DFT results

We ran r2SCAN molecular dynamics on one impact of a neutral 25 eV Ar atom on fluorinated m-HfO₂(-111) slab with F coverage of 18.3 nm⁻² (incident at 30° from the normal, on a line that passes 1.02 Å from F 1.2 Å above the top and 1.97 Å from F 1.0 Å above the top, slab at 0 K) (remark: the total energy wasn't well conserved; one trajectory, not a mean) and found that its maximum recoil energy of any O target atom is 2.25 eV, its maximum recoil energy of any Hf target atom is 1.99 eV and its maximum recoil energy of any F target atom is 7.88 eV.